DFT results

CuSnO2 (I4mm, No. 107) / LAK (remark: doubtful) / largest spin moment on one atom 0.608 μB
Cs2Cr2V2O9 (P1, No. 1) / PBE+U / largest spin moment on one atom 2.980 μB
FeZnAsCl (Cm, No. 8), -1.2% biaxial strain in the (001) plane / PBE+D3(BJ) / largest spin moment on one atom 3.112 μB / energy relative to the unstrained cell 1.200 meV/atom / mean in-plane stress, positive in tension -0.783 GPa
Ba2Ni3AgO6 (Fmmm, No. 69) / PBE+U / largest spin moment on one atom 1.660 μB
MgNiO2 (R-3m, No. 166), +2.4% biaxial strain in the (0001) plane, other dimensions held / PBEsol / largest spin moment on one atom 1.514 μB / energy relative to the unstrained cell 13.34 meV/atom / mean in-plane stress, positive in tension 9.729 GPa
Ni15Al4Sn (P4/mmm, No. 123) / PBE / largest spin moment on one atom 0.290 μB
Ba2HfRuO6 (P4/mmm, No. 123), -0.8% biaxial strain in the (001) plane / HSE03 (remark: not the ground state; doubtful: the k-mesh, or the interpolation on it, may be too coarse) / largest spin moment on one atom 1.537 μB
dimanganese trisulfide (Mn2S3) (R-3c, No. 167) / PBEsol (remark: not the ground state) / largest spin moment on one atom 1.911 μB
Ca7NiIr2O12 (R32) / r²SCAN / largest spin moment on one atom 1.590 μB
Co3Nb2O8 (C2/c, No. 15) / r²SCAN / largest spin moment on one atom 2.610 μB
Ba3VRh2O9 (P63/mmc, No. 194) / r²SCAN / largest spin moment on one atom 0.310 μB
Gd3Co3C (Fd-3m, No. 227) / PBE+U / largest spin moment on one atom 7.040 μB
ordered MnSe0.75Te0.25 (Pmm2, No. 25), -3.6% uniaxial strain along [100] / r2SCANh / largest spin moment on one atom 4.373 μB
La4NiGa12 (Im-3m, No. 229) / PBE / largest spin moment on one atom 0.000 μB
VNbO4 (I-4m2), spins alternating (101) planes / HSEsol / largest spin moment on one atom 1.481 μB
Na4VTeO6 (P-1, No. 2) / PBE+U / largest spin moment on one atom 2.530 μB
Mn2GeO4 (P212121) / r²SCAN / largest spin moment on one atom 4.560 μB
Ag2CoAl (P3m1, No. 156) / LDA (VWN) (remark: doubtful) / largest spin moment on one atom 0.992 μB
LaCoAs (P63/mmc, No. 194) / PBE / largest spin moment on one atom 0.490 μB
Fe3Co3Si2 (R3m, No. 160), -4.5% biaxial strain in the (0001) plane / r²SCAN / largest spin moment on one atom 2.907 μB
BaFe2NbO6 (R3, No. 146) / HSE06 / largest spin moment on one atom 4.101 μB
Cs4Rb2Mn2O7 (P21/c, No. 14) / PBE+U / largest spin moment on one atom 3.120 μB
NaCrTe2 (R-3m, No. 166) / revPBE / largest spin moment on one atom 2.914 μB
zircon-type yttrium vanadate / PBE+U / largest spin moment on one atom 0.000 μB
Ruddlesden–Popper Sr3Co2O5Cl2 / PBE+D3(BJ) (remark: doubtful) / largest spin moment on one atom 1.268 μB
K2V5O13 (I4mm) / r²SCAN / largest spin moment on one atom 0.860 μB
CdMn3S4 (P-3m1), at 1.5 GPa / PBE / largest spin moment on one atom 4.026 μB
iron(III) titanate (Fe2TiO5) (Cmc21, No. 36) / LAK / largest spin moment on one atom 4.139 μB
Ag4MnVO6 (C2/c) / r²SCAN / largest spin moment on one atom 3.720 μB
RbK2CrF6 (Fm-3m, No. 225) / PBE+U / largest spin moment on one atom 2.910 μB
Zn2NiO3 (P-3m1) / PBE+U / largest spin moment on one atom 1.772 μB
MgMnTi2O6 (R3, No. 146) / PBE+U / largest spin moment on one atom 4.580 μB